weberite cadmium pyroantimonate was studied in r2SCAN+rVV10, where its calculated band gap equals 1.54 eV.